First-principles data

Within r²SCAN+rVV10, AlN (wurtzite, overall cation-site occupancy: Mg 25%, Hf 25%, dopants only in every other basal plane) (no applied stress, Al₂₄Mg₁₂Hf₁₂N₄₈ supercell, polarization reversed uniformly by way of the layered hexagonal phase) (remark: this method missed its lab check; real films switch at far lower fields) is found to have a forward-switching intrinsic Ec, from the steepest gradient of the energy–polarization path of 10.0 MV/cm and a theoretical intrinsic coercivity from the steepest slope of the polarization-reversal path, backward of 10.0 MV/cm.
Al on Y's site in cubic Y2O3 in Ia-3 (charge +2, spin 1, on the Y site with 6 O at a mean 2.28 Å, about C2 symmetry, nucleus: Al with 4 O at 1.82 to 1.86 Å, part of the defect, 2.89 Å from the atom with the most spin) was studied in r²SCAN on HSE06 geometries (remark: the isotropic part lacks core polarization), where its isotropic hyperfine parameter a for ²⁷Al equals -5.10 MHz and its ²⁷Al anisotropic hyperfine constant b (A∥ = a + 2b) equals 0.16 MHz.
An unsupported 2.29-nm-thick nanosheet with (110) faces, made of cubic platinum dialuminide (PtAl₂) in #225 (11-monolayer film, J ∥ [11̄0], 300 K) was studied in DFT (r2SCAN) (remark: not checked against measurements), where its ballistic conductance per unit width equals 20.8 G₀/nm, its specific ballistic conductance Gb/A equals 0.701 ×10¹⁵ S/m², its area-normalized ballistic conductance relative to bulk equals 0.787 and its electrical conductivity normalized to the bulk value for the same constant relaxation time equals 0.611.
Within RPBE//rev-vdW-DF2, the reaction Ta(CH3OH)(CH3O)4N* → Ta(CH3O)4N* + CH3OH* on N-terminated ε-TaN(10-11) (remark: this method puts whole depositions too far uphill) is found to have a reaction energy at infinite separation of the adsorbed species of -1.38 eV.
SiHCl₃(ads) → SiHCl₂(ads) + Cl(ads) on NbSi₂(101̄2) (Si termination, Si precoverage 13.7 nm⁻²) (in-plane cell area 1.53 nm²) was studied in RPBE//rev-vdW-DF2 (remark: the surface itself rearranges; the layer has a lower arrangement that the search missed), where its Ea of the reverse step, with the products adsorbed apart as the reference equals 2.26 eV.
The Ni interstitial (Niᵢ) in cubic Al₃InP₄ in #215 (alloy with an ordered atomic arrangement) was studied in r²SCAN with HSE06 band edges (remark: a lower state may be missing; such peaks were too low in GaN), where its PL band maximum ħω_max for radiative capture of a CBM electron in charge state +1 equals 1.43 eV.
An O atom (bonded to 3 Ga; to 2 Ga without the defect; 3.92 Å from the defect) at interstitial H (charge -1; as a hydroxyl; nearest metals Ga at 2.2 Å, Ga at 2.3 Å, Ga at 2.3 Å, Ga at 2.6 Å and Ga at 2.7 Å) in amorphous oxide of In and Ga in the atomic ratio 1:5 was studied in DFT (r2SCAN) (remark: such values missed their lab check; a learned potential made the glass; metals trap two of the electrons, and in HSE06 such forms are almost never as stable as charge +1; includes a lasting rearrangement of the glass), where its nuclear quadrupole coupling constant C_Q of ¹⁷O equals 5.66 MHz and its quadrupole asymmetry parameter η equals 0.69.
Within RPBE, a pair made of the H interstitial and an As substitutional (Hᵢ–As(Ge)) in diamond-cubic germanium (at the measured lattice, charge 0, C3v symmetry, local vibrational mode: the 2nd highest of 2, a bend or wag of H across its bond to Ge, 2-fold degenerate) (remark: the cell may be too small) is found to have a harmonic vibrational frequency (64-site supercell, single k-point) of 685 cm⁻¹.
Within DFT (r2SCAN), an O atom (bonded to 4 Zn; 3.81 Å from the defect) at interstitial H (charge +1; as a hydroxyl; nearest metals Zn at 2.4 Å, Zn at 2.4 Å, Zn at 2.6 Å, Zn at 2.6 Å and In at 2.6 Å) in amorphous oxide of In and Zn in the atomic ratio 1:3 (remark: not checked against measurements; a learned potential made the glass; without the cell's charged background, about 0.2 eV higher per unit of positive charge; with the core hole its sign may differ) is found to have an initial-state contribution to the O 1s binding energy shift from the average over O atoms in the defect-free film of 0.47 eV and an O 1s binding energy shift without final-state effects, relative to the same atom in the absence of the defect of 0.36 eV.
gaseous SiMe(NC4H8) (name: methyl(pyrrolidino)silicon) was studied in G0W0@ωB97X-D3(BJ)//ωB97X-D3(BJ), where its binding energy of occupied level 13, counted from the highest, with levels of like energy grouped equals 19.6 eV.
BCl₂CH₃ + HCl → BCl₃ + CH₄ (gas-phase protonolysis) was studied in transition-state theory with Eckart tunneling on r²SCAN-D4//ωB97X-D3(BJ) (remark: the same calculation in ωB97M-V missed its lab check on rates), where its log10 of the high-pressure-limit rate constant (cm³ molecule⁻¹ s⁻¹) at 100 °C equals -29.0, its log10 of the high-pressure-limit rate constant (cm³ molecule⁻¹ s⁻¹) at 200 °C equals -25.7, its log10 of the high-pressure-limit rate constant (cm³ molecule⁻¹ s⁻¹) at 300 °C equals -23.5 and its log10 of the high-pressure-limit rate constant (cm³ molecule⁻¹ s⁻¹) at 400 °C equals -21.9.
A surface Zr atom (bonded to 5 O, and to I of the adsorbate; 0.8 Å below the adsorbate-free surface's top heavy atom) beside reacted TiI4 (split into I3Ti (on O and Zr) and I (on Zr)) on clean m-ZrO₂(1̄11) (adsorbate coverage of 0.75 per nm²) was studied in r²SCAN on r²SCAN+rVV10 geometries (remark: other products may be lower), where its ground-state Bader charge of Zr equals 2.58 e and its net Bader charge of the core-ionized zirconium atom, core-hole charge included equals 2.61 e.